Computed values

Al₅S₈ (space group F4̄3m) / r²SCAN / lattice constant a 9.884 Å / density 2.693 g/cm³ / mean distance to the nearest neighbour 2.326 Å / shortest distance between two atoms 2.284 Å
YZr₂Zn (space group P4mm), neutral Y vacancy (VY), 32-atom supercell / HSE06 / density of states within about 0.4 eV of the Fermi level 0.711 states/eV per atom
SrMg₃SnN₄ (space group Cm), neutral Mg vacancy (VMg) (site 3 of 3), relative to the pure elements, supercell of 27 atoms / SevenNet-0 (machine-learned potential) / formation energy 4.66 eV
TiCuAl₅ (space group R3m), Zr at the Ti position (ZrTi), substituted fraction x = 1/4 / r²SCAN / density of states within about 0.4 eV of the Fermi level 0.531 states/eV per atom
HfTi₂VSe₈, ultrathin sheet / HSE06 (remark: doubtful: this k-mesh is coarse for a metal) / work function 6.01 eV
K₂TlCl₃ (space group Immm), neutral Tl-on-K antisite defect (TlK), 30-atom supercell / HSE06 / mean outward shift of the defect site's first shell of neighbours 0.057 Å / largest shift of a host atom 0.068 Å
At₂Br (space group C2), ultrathin sheet, 2 layers thick / TASK / calculated smallest direct gap 1.387 eV
(100)-oriented AgBiSF₂ surface (space group Cmcm), 7.6 Å thick layer / r²SCAN+D3(BJ) / ionization energy 6.28 eV